Simulation summary

Within DFT (PBEsol), the band of the antisymmetric C-H stretch of CH3 bonded to N (the lower in wavenumber of 2 such; 4 modes per cell) at the reacting site after the step O-SiMe3* + SiH(NMe2)3 → O-SiH(NMe2)2* + SiMe3(NMe2) (earlier: SiMe3(NMe2) binds at O-H and loses NMe2 as HNMe2) on α-cristobalite SiO2(101) slab bearing 4.9 single silanols (≡Si-OH) per square nanometer of surface (in-plane cell area of 1.6 nm²) (remark: the product may have lower forms) is found to have a mean length of the bonds involved in the stretch of 1.108 Å.